First-principles data

Crystal & Symmetry & System & Theory & Remark & Result \\
\hline
C26H10N4S4 & P-1 & - & r2SCAN+D3(BJ) & doubtful & directional harmonic mean hole mass ⟨1/mh*⟩⁻¹ 3.335 m0 \\
ScNi3Ga2 & P6_3/mmc & - & DFT (PBEsol) & - & lowest optical-branch frequency at the BZ center (negative for an imaginary mode) 76.70 cm^-1 \\
ordered Mg0.5Cd0.5S & P4/mmm & at p = 6 GPa & DFT (PBEsol) & doubtful: the gap is so narrow that the bands may be crossed or inverted & calculated lowest direct bandgap 1.625 eV \\
O1-nickel(IV) oxide & P-3m1 & -1.5% strain applied along the [0001] axis & r2SCAN+D3(BJ) & - & volume 9.6 Å^3/atom \\
MgSn4S5 & I4/m & - & DFT (PBEsol) & doubtful: the cell is unstable against strain in DFT & modulus of rigidity (Hill average) 21.28 GPa; polycrystalline Young's modulus (Hill) 56.47 GPa; C11 117.0 GPa; C12 27.16 GPa; C13 16.82 GPa; C33 134.1 GPa \\
CoNi3SiGe & P-6m2 & - & PBEsol+DMFT & - & calculated band-gap energy 0.00 eV \\
RhNiPt2Al4 & Imm2 & -2.4% strain applied along the [010] axis & r2SCAN meta-GGA & - & b lattice parameter 5.820 Å; volumetric mass density 10.15 g/cm3; avg. NN distance rNN 2.573 Å; average Poisson strain 1.232 % \\
Zn2CdS3 & Cmc2_1 & - & Stillinger-Weber (force field) & - & volume 21.4 Å^3/atom \\